DFT results

SnSi5C6 (space group Pm) was studied in PET-MAD-S 1.6 (machine-learned potential), where its arithmetic mean of the Voigt and Reuss shear moduli equals 157.1 GPa, its Young's modulus E in the Hill approximation equals 372.1 GPa, its max. Γ phonon freq. (computed cell) equals 890.6 cm-1, its ν (Hill average) equals 0.184, its estimated Vickers hardness (empirical correlation) equals 23.72 GPa and its polycrystalline longitudinal sound velocity equals 9.981 km s⁻¹. Neutral Ge on the Sn site (Ge_Sn) in GeN4SiSn (space group Cm) (vs. pure elements, 28 atoms/cell) was studied in LDA (remark: doubtful: it includes the strain energy of another functional's geometry), where its E_f equals -0.48 eV. Measurements on the (110) surface of GaSb (F-43m) find an ionisation energy of 4.76 eV (single crystal, (110) face, photoelectric threshold). the (110) zinc blende gallium antimonide surface (space group F-43m) (13.2 Å thick film) was studied in PBE, where its ionization energy equals 4.50 eV. CdHgTe3Zn (space group Imm2) was studied in LDA (remark: doubtful: it includes the strain energy of another functional's geometry), where its formation enthalpy equals -0.29 eV per atom. Within PBEsol, TiN (space group I4/mmm) (under -0.75% of biaxial strain in the (001) plane) is found to have a mean density of states in a window of roughly ±0.4 eV centred on EF of 0.404 states/eV per atom. Within PBEsol, a Fe-for-Ga substitution (Fe_Ga) (next to 2 As and 2 Sb) in As2Ga3Sb (space group Imm2) (Fe doping level: 16.7%) (remark: doubtful: the moment doesn't fit the electron count, so bands are partly filled on this k-mesh) is found to have a net spin magnetization integrated over the cell of 2.711 Bohr magnetons and a highest spin moment of any atom of 2.296 Bohr magnetons. Within BLYP, BiFeO6PbTi (space group Imm2) is found to have a mean atomic volume of 14.9 Å3/atom. A (0001)-oriented slab of alumina (Al2O3) (approximately 9 Å thick) was studied in HSE06, where its E_vac − E_CBM equals 1.44 eV.